optB88-vdW//rev-vdW-DF2 gives the reaction Cu(P(CH3)3)(acac)* → Cu(acac)* + P(CH3)3* on Al-terminated θ-CuAl2(001) precovered with 15.9 Al per nm² (1.83 nm² cell, acac: acetylacetonate) (remark: the same calculation in rev-vdW-DF2 missed its lab check on clean surfaces' barriers; an adsorbed state may be short-lived) an intrinsic activation energy of the surface step, from the adsorbed reactant of 0.38 eV.
LDA predicts that Sr- and Nb-codoped o-HfO2 (Pca2₁), Sr at 6.25% and Nb at 12.5% of the cation sublattice (cell and ions relaxed to zero stress, single Hf26Nb4Sr2O64 SQS cell, single-domain state, 1 along the long axis, 3 along P measured from the fluorite phase) (remark: not checked against measurements) has a piezoelectric coefficient e33 of -1.17 C/m², a piezoelectric coefficient e31 of -1.59 C/m², a piezoelectric coefficient e32 of -1.59 C/m², a piezoelectric coefficient e15 of -0.07 C/m² and a piezoelectric coefficient e24 of 0.90 C/m².
one-shot HSE06 on r²SCAN+rVV10 orbitals and geometries gives an unsupported (100) nanosheet comprising 6 cationic layers of antipolar Pbca-Hf0.5Zr0.5O2 (indices based on a 10.0 × 5.2 × 5.1 Å unit cell, layered Hf/Zr ordering, 2 adsorbed HF per face, 27 Å² surface cell) (remark: not checked against measurements; sensitive to the arrangement of H; the k-mesh can miss a band edge) an average ionization potential of the two surfaces of 8.83 eV, an electron affinity averaged over both surfaces of 2.98 eV and a theoretical bandgap energy (counting any surface states) of 5.85 eV.
PBEsol (partly with r²SCAN force constants) + T-matrix and Boltzmann transport gives B-site Zr (Zr_B) in c-BN (uncharged, spin magnetic moment 1 μ_B) (remark: the same calculation in r2SCAN missed its lab check; leaves out scattering by the defect's spin or reorientation; from a small supercell, whose images affect the defect strongly; the force constants are rough; sensitive to a small gap between the defect's levels) a critical defect concentration for a 10% drop in κ_L at 300 K of 2.1e+18 cm⁻³ and a critical defect concentration for a 50% drop in κ_L at 300 K of 3.4e+19 cm⁻³.
r²SCAN gives P trapped at a vacancy of N in MoN [No. 62] (P coordination: 6 Mo + 6 N) a minimum P-Mo distance of 2.29 Å, a minimum P-N distance of 2.89 Å and a P–vacancy distance (vacancy on the nearest ideal N site) of 0.02 Å.
HSE06 on r²SCAN geometries gives a Ga atom (bonded to 4 O; 1.99 Å from the defect) at an O vacancy (charge 0; the missing O was bonded to 2 In and 1 Ga; nearest metals In at 1.7 Å, In at 1.9 Å, Ga at 2.0 Å, In at 3.6 Å and In at 3.8 Å) in In-Ga-O in the amorphous phase (In:Ga at. ratio 2:1) (remark: such values missed their lab check; a learned potential made the glass) a NQCC C_Q for Ga-71 of 23.4 MHz.
HSE06 ΔSCF on r²SCAN+rVV10 geometries gives an F atom (in CF2; bonded to C; one of 2 alike) of reacted CF2 (inserted into a surface Si-N bond) on amorphous Si2N2O (NH2: 1.7 nm⁻², OH: 3.4 nm⁻², NH: 3.4 nm⁻²) (coverage 0.85 × 10¹⁴ cm⁻²) (remark: not checked against measurements; one small patch, and a learned potential made the glass; the surface is metastable, as it has a lower form; other products may be lower) a F 1s binding energy shift relative to F bonded to C in gas-phase CF2 of -4.33 eV.
ωB97M-V//ωB97X-D3(BJ) gives the homogeneous gas reaction in which Nb(CH3)3F2 and Al(CH3)3 swap ligands to yield Nb(CH3)4F and Al(CH3)2F (remark: not checked against measurements) a Δ_rH(298 K) of 30.8 kJ mol⁻¹, a Δ_rG(100 °C, 1 bar) of 33.9 kJ mol⁻¹, a Δ_rG(200 °C, 1 bar) of 33.7 kJ mol⁻¹, a Δ_rG(300 °C, 1 bar) of 33.3 kJ mol⁻¹ and a Δ_rG(400 °C, 1 bar) of 32.7 kJ mol⁻¹.